formula	symmetry	system	method	result	expt.
LaPtSb	F-43m	-	r2SCAN	largest coupling of a shear thickness vibration 1.4 %; largest transverse coefficient e31,f of a clamped film 0.37 C/m²; largest harvesting figure e31,f²/ε 0.7 GPa	-
orthorhombic Sc4ZnS2 (023) surface	Cmcm, no. 63	-	r2SCAN	work function 3.39 eV	-
tetragonal Fe3Co4Si	I4/mmm, no. 139	-	r2SCAN	bulk modulus 209 GPa	-
tetragonal Ti2Cu3 (110) surface	P4/nmm, no. 129	-	PBEsol	surface energy 1.96 J/m2	-
orthorhombic Fe5Co (101) surface	Cmmm, no. 65	-	r2SCAN	work function 4.13 eV	-
cubic Mn6Ni16P7 (100) surface	Fm-3m, no. 225	-	r2SCAN	work function 5.07 eV	-
triclinic ordered ReSe0.5S1.5	P-1, no. 2	-	r2SCAN	density 7.48 g/cm³; energy above competing phases 0 meV/atom; cohesive energy 5.04 eV/atom	-
rhombohedral Mg3Al2Se6	R-3m, no. 166	-	r²SCAN+rVV10	volume 22.6 Å³/atom	-
orthorhombic Th3AuC	Cmcm, no. 63	-	r2SCAN	magnetic moment 0.00 μB/atom	-
orthorhombic Mg2Cd2Te3Se	Cmm2, no. 35	-	HSE06	theoretical least direct gap 2.20 eV	-
hexagonal Sc3RhAl3Si2	P-62m, no. 189	-	r2SCAN	formation energy -0.90 eV/atom	-
orthorhombic CeFe2Al10	Cmcm, no. 63	-	r2SCAN	theoretical band gap 0.00 eV	CeFe2Al10 (phase not stated): optical gap 0.06 eV (single crystal, 10 K, c-f hybridization gap, from shoulder or peak in optical conductivity, approximate, polarized optical reflectivity)
1T-zirconium(IV) selenide	-	-	r2SCAN	volume 26.9 Å³/atom	-
AuScS2	R-3m	(01-12) surface	r2SCAN	surface energy 0.44 J/m2	-
orthorhombic Si2BP	I2_12_12_1, no. 24	-	r2SCAN	magnetic moment 0.00 μB/atom	-
orthorhombic chromium(III) vanadate	Cmmm, no. 65	-	r²SCAN+U	formation energy -2.28 eV/atom	-
YAgO2	R-3m	-	r2SCAN	formation energy -2.48 eV/atom	-
rhombohedral K2CeTe3O12	R-3m, no. 166	-	HSE06	theoretical band gap 3.46 eV	-
tetragonal Cs5AgO2Te (101) surface	P4/mmm, no. 123	-	r2SCAN	surface energy 0.18 J/m2	-
CsBiO2	C2/c	-	r2SCAN	magnetic moment 0.00 μB/atom	-
monoclinic Mn3Ga2O8	C2/m, no. 12	-	r2SCAN	density 4.88 g/cm³; energy above competing phases 19 meV/atom; cohesive energy 4.98 eV/atom	-
diopside (calcium magnesium disilicate)	-	-	diffusion Monte Carlo on cohesion (with LDA's fixed nodes, against r²SCAN)	correction by diffusion Monte Carlo to the cohesive energy -0.05 eV per atom	-
rhombohedral GdNi3Al9	R32, no. 155	-	r2SCAN	shear modulus 85 GPa; Young's modulus 204 GPa	-
monoclinic Ca2Mn2C3	C2/m, no. 12	-	r2SCAN	volume 13.2 Å³/atom	-
tetragonal KCu4S3	P4/mmm, no. 123	-	r2SCAN	bulk modulus 53 GPa	-
tetragonal KLiS	P4/nmm, no. 129	-	r2SCAN	formation energy -1.43 eV/atom	-
orthorhombic YNiSi	Pnma, no. 62	-	r2SCAN	density 5.73 g/cm³; energy above competing phases 9 meV/atom; cohesive energy 5.31 eV/atom; states at Fermi level 0.55 per eV per atom	-
rhombohedral Li3Sc5S8	R-3m, no. 166	-	r2SCAN	volume 17.6 Å³/atom	-
tetragonal ordered FeGa0.2Al0.8 (103) surface	P4/mmm, no. 123	-	r2SCAN	work function 4.32 eV	-
cubic Cu3Ni4ZrO12	Im-3, no. 204	u: 8.0, double counting: following, bands: r2scan, kelvin: 600	r²SCAN+DMFT at 600 K with U = 8 eV, paramagnetic	paramagnet's gap by DMFT 0.0 eV; paramagnet's largest lasting local moment along one axis by DMFT 0.48 μB; largest instantaneous local moment along one axis by DMFT 1.26 μB	-
orthorhombic Sr2Sc2O5	Ima2, no. 46	-	HSE06	theoretical least direct gap 4.71 eV; theoretical band gap with spin-orbit coupling 4.71 eV	-
trigonal Fe2Co3Ga	P-3m1, no. 164	-	r²SCAN+DMFT at 600 K with a fixed double counting, paramagnetic	paramagnet's gap by DMFT 0.0 eV; largest instantaneous local moment along one axis by DMFT 2.76 μB; paramagnet's largest lasting local moment along one axis by DMFT 2.55 μB	-